{"formula": "periodic (001) heterostructure of alternating SrTiO3 and BaTiO3 perovskite layers", "case": "1 and 3 cation planes in turn, stress-free, space group Cm", "xc": "HSE06 on r2SCAN+rVV10 geometries", "remark": "not checked against measurements", "calculated Eg [eV]": 3.71}
{"formula": "reaction cyclo[CH2CH2CH2CH2CHCH]* → cyclo[CH2CH2CH2CHCHCH]* + H* on Si-terminated TiSi(210) (axes b < c < a)", "xc": "rev-vdW-DF2", "remark": "not checked against measurements", "energy change of the surface reaction, each species adsorbed on its own [eV]": 0.21}